Calculated properties

Task: estimate the DFT-r2SCAN result for CePtIn (space group P-62m) (remark: doubtful: it includes the strain energy of another functional's geometry).
Answer: formation energy per atom -1.02 eV per atom

Task: estimate the r²SCAN+SOC result for a (111) slab of ordered W0.5Mo0.5 (space group Fd-3m, no. 227) (14.5 Å film).
Answer: density of states within about 0.2 eV of the Fermi energy 0.465 states/eV per atom